formula  case  theory  remark  result
reaction Mo((CH3)3CN)2(N(CH3)2)2* → Mo(CH3C(CH2)(CH3)N)((CH3)3CN)(N(CH3)2)2* + H* on Mo(321) precovered with 7.8 H per nm²  1.67 nm² cell  harmonic transition-state theory on RPBE//rev-vdW-DF2  may be too fast, as any rise to the separated fragments isn't counted  log10(reaction probability per collision from the gas) at 300 °C, site blocking by the layer ignored -17.2
reaction Mo((CH3)3CN)2(N(CH3)2)2* → Mo(CH3C(CH2)(CH3)N)((CH3)3CN)(N(CH3)2)2* + H* on Si-terminated tetragonal MoSi2(112) precovered with 3.6 I per nm²  1.65 nm² cell  harmonic transition-state theory on r2SCAN+rVV10//rev-vdW-DF2  the same calculation in rev-vdW-DF2 missed its lab check on clean surfaces' barriers; the barrier may be too high, as the path starts above the reactants' lowest state; any barrier to entering the layer is left out; may be too fast, as any rise to the separated fragments isn't counted  log10(reaction probability per collision from the gas) at 300 °C, site blocking by the layer ignored -2.0
bond-breaking step HCOOH* → HCOO* + H* on oxygen-precovered ruthenium (0001), 5.9 O nm⁻²  1.02 nm² cell  harmonic transition-state theory on r2SCAN+rVV10//rev-vdW-DF2  the same calculation in rev-vdW-DF2 missed its lab check on clean surfaces' barriers; any barrier to entering the layer is left out  log10(reaction probability per collision from the gas) at 300 °C, site blocking by the layer ignored 0.0
cleavage of SiH3Cl* into SiH3* and Cl* on CsCl-structured RuSi(110) with Ru/Si termination and 14.4 preadsorbed Si per nm²  0.97 nm² cell  harmonic transition-state theory on RPBE//rev-vdW-DF2  -  reactive sticking coefficient at 300 °C (log10) -13.8
cleavage of adsorbed SiH4 to adsorbed SiH3 plus adsorbed H on Ni/Si-terminated NiSi(111) precovered to 1.9 dmap per nm²  1.54 nm² cell, dmap: 1-dimethylamino-2-propoxide  harmonic transition-state theory on r2SCAN+rVV10//rev-vdW-DF2  the same calculation in rev-vdW-DF2 missed its lab check on clean surfaces' barriers; the layer has a lower arrangement that the search missed  log10(reaction probability per collision from the gas) at 300 °C, site blocking by the layer ignored -2.9
surface reaction Si3H8* → SiH3SiHSiH3* + H* over Si-terminated CoSi2(111) with a preadsorbed ethylcyclopentadienyl density of 3.4 per nm²  1.49 nm² cell  harmonic transition-state theory on RPBE//rev-vdW-DF2  the layer has a lower arrangement that the search missed  log10(reaction probability per collision from the gas) at 300 °C, site blocking by the layer ignored -36.2
the reaction Rh(CH2CHCH2)(CO)2* → Rh(CH2CHCH2)(CO)* + CO* on Si-terminated MnP-type RhSi(011) (axes b < a < c) precovered with 20.2 Rh per nm²  1.58 nm² cell  harmonic transition-state theory on rev-vdW-DF2  this method missed its lab check on clean surfaces' barriers; the surface itself rearranges; may be too fast, as any rise to the separated fragments isn't counted  reactive sticking coefficient at 300 °C (log10) 0.0
reaction Ru(C6H6)(chd)* → Ru(C6H6)* + chd* on Al-terminated RuAl(100) precovered with 6.2 CH3 per nm²  1.61 nm² cell, chd: 1,3-cyclohexadiene  harmonic transition-state theory on RPBE//rev-vdW-DF2  the path may rise further; only an estimate, as no saddle converged; may be too fast, as any rise to the separated fragments isn't counted; further bonds break past the saddle  log10(reaction probability per collision from the gas) at 300 °C, site blocking by the layer ignored -61.5
Ni(CH2CHCH2)2* scission to Ni(CH2CHCH2)(CH2CHCH)* + H* over Ni-terminated δ-phase Ni2Si (100) (lattice axes b < a < c) carrying 6.7 preadsorbed CH3 per nm²  1.05 nm² cell  harmonic transition-state theory on RPBE//rev-vdW-DF2  the surface itself rearranges; the layer rearranges into a higher form than its reference, and a lower one may exist; getting through the layer probably has a higher barrier; may be too fast, as any rise to the separated fragments isn't counted  log10(reaction probability per collision from the gas) at 300 °C, site blocking by the layer ignored -26.6
HCN* → CH* + N* on Si-terminated tetragonal WSi2(112) with 12.1 N/nm² preadsorbed  1.24 nm² cell  harmonic transition-state theory on RPBE//rev-vdW-DF2  the layer has a lower arrangement that the search missed; the barrier may be too high, as the path starts above the reactants' lowest state; the saddle has no imaginary mode on a rigid slab; the surface itself rearranges; counts from the reactant's rearranged layer; the top may be too high, as its layer is in a higher form than the reactant's; may include a further rebuilding of the surface; a lower path, on which other bonds change too, may exist; the barrier may be too low, as DFT didn't follow the whole path; any barrier to entering the layer is left out  log10(reaction probability per collision from the gas) at 300 °C, site blocking by the layer ignored -11.2
the reaction Cu(iPr-amd)* → Cu* + iPr-amd* on Al-terminated θ-CuAl2(001) precovered with 5.5 C2H5 per nm²  1.83 nm² cell, iPr-amd: N,N'-diisopropylacetamidinate  harmonic transition-state theory on r2SCAN+rVV10//rev-vdW-DF2  the same calculation in rev-vdW-DF2 missed its lab check on clean surfaces' barriers; the surface itself rearranges; the layer rearranges into a higher form than its reference, and a lower one may exist; may be too fast, as any rise to the separated fragments isn't counted  log10(reaction probability per collision from the gas) at 300 °C, site blocking by the layer ignored 0.0
reaction Rh(acac)(cod)* → Rh(cod)* + acac* on Rh(111) precovered with 5.7 NH per nm²  1.57 nm² cell, acac: acetylacetonate, cod: 1,5-cyclooctadiene  harmonic transition-state theory on rev-vdW-DF2  this method missed its lab check on clean surfaces' barriers; any barrier to entering the layer is left out; may be too fast, as any rise to the separated fragments isn't counted  log10(reaction probability per collision from the gas) at 300 °C, site blocking by the layer ignored -4.6